PbCdTe2 (P4/mmm) | PET-OMAD-S (machine-learned potential) | ΔEf -0.28 eV per atom
HfZrO4 (Pc) | MACE-MPA-0 (machine-learned potential) | ΔEf -3.61 eV per atom
MgHgZn3Te5 (R3m, No. 160) | LAK (remark: doubtful: it includes the strain energy of another functional's geometry) | ΔEf -0.54 eV per atom
SrFeInF7 (C2/c, No. 15) | PBE+U | ΔEf -3.14 eV per atom